First-principles data

r²SCAN gives W3Zn2CdIn6 (Fmmm) a lowest zone-centre optic mode frequency (negative when imaginary) of 54.34 cm-1. SCAN+rVV10 gives RbLiS (P-6m2) a computed VBM–CBM gap of 2.80 eV. SevenNet-l3i5 (machine-learned potential) predicts that Hf3Nb5Ru4 (I4/mmm) (ε_[001] = -2%, uniaxial) (remark: without LO-TO splitting) has a top zone-centre optical mode of 167 cm-1. PBEsol gives Hf5Mg (P4/mmm) (remark: without LO-TO splitting) a top zone-centre optical mode of 219 cm-1. r²SCAN predicts that Ca2PF (Pmmn) (remark: without LO-TO splitting) has a top zone-centre optical mode of 347 cm-1. PBEsol predicts that TiCuB (Cmcm) (ε_biax = -2.25% in the (001) plane, all other strains zero) (remark: without LO-TO splitting) has a top zone-centre optical mode of 884 cm-1. PBEsol gives CsLiSnF6 (P312) an average electron effective mass of 0.76 m_e. PBEsol predicts that AlTaO4 (P2/c) (remark: without LO-TO splitting) has a top zone-centre optical mode of 842 cm-1. SevenNet-0 (machine-learned potential) gives TiNi2 (Cmcm) (ε_[010] = +2%, uniaxial) an average volume per atom of 12.3 A^3/atom. LDA gives Y2PtAg (Fm-3m) (remark: without LO-TO splitting) a top zone-centre optical mode of 172 cm-1. TPSS predicts that HfAsBi (P4/nmm) has a near-Fermi-level density of states (DOS, window half-width ≈ 0.2 eV) of 0.230 states/eV per atom. r²SCAN gives Sc6Bi4SeS (C2/m) an average volume per atom of 24.4 A^3/atom. LC-ωPBE gives magnesium hexafluorostannate (MgSnF6) (Fm-3m) a computed Eg^dir of 13.48 eV. PET-OMat-S (machine-learned potential) gives HfMoGa (P4/nmm) a highest Γ-point phonon frequency of the simulation cell of 243.1 cm-1. r²SCAN predicts that FrRb2I2Br (Cm) has a density of 3.947 g/cc, an average nearest-neighbor distance ⟨dNN⟩ of 3.632 Å, a lattice parameter a of 27.39 Å, a b-axis length of 5.227 Å, a lattice parameter c of 9.064 Å and a conventional-cell β of 109.3 °. r²SCAN+SOC predicts that Zr4TiGa (P4/mmm) has a ΔHf of -0.15 eV atom⁻¹.